At the r2SCAN level, Ba₄Tl₃InBi₄ intermetallic (space group Cm) (constrained to the Ba₄Tl₃InSb₄ lattice) shows a frequency of the lowest Γ-point optical mode (negative values denote imaginary frequencies) of 34.02 cm^-1. At the r2SCAN level, Sr₆Ag₃AlSn₂ intermetallic (space group C2) (ε_[001] = +2%, uniaxial) (remark: without LO-TO splitting) shows a highest Γ-point phonon frequency of 216 cm^-1. At the r2SCAN level, Al5GaSn (space group P4/mmm) shows a volume of 19 A^3/atom. At the r2SCAN level, LaBN₂ (space group R-3m) shows a CBM effective mass of 0.49 mₑ. At the r2SCAN level, thortveitite-type scandium pyrogermanate (space group C2/m) (+3% biaxial strain parallel to (100), zero out-of-plane strain) shows a frequency of the lowest Γ-point optical mode (negative values denote imaginary frequencies) of 63.78 cm^-1, an average ε_∞ of 3.604 and an isotropically averaged refractive index n(λ → ∞) of 1.898. As measured, unstrained Sc2Ge2O7 (C2/m) has a refractive index of 1.847. At the r2SCAN level, Zr₄AgGa intermetallic (space group I422) (ε_[100] = -1.6%, uniaxial) (remark: without LO-TO splitting) shows a highest Γ-point phonon frequency of 250 cm^-1. At the r2SCAN level, TiSnTe4 (space group I-4) shows a cell length a of 6.273 angstrom, a cell parameter along the c axis of 11.51 angstrom, a density ρ of 4.963 g cm⁻³ and a mean nearest-neighbor separation of 2.648 angstrom. According to HSE06, NbNi₄Ga intermetallic (space group C2/m) (-2% equibiaxial strain in (010)) (remark: doubtful: it relaxed to a cell whose proportions differ from the given one's by over 8%) has a volume of 12 A^3/atom.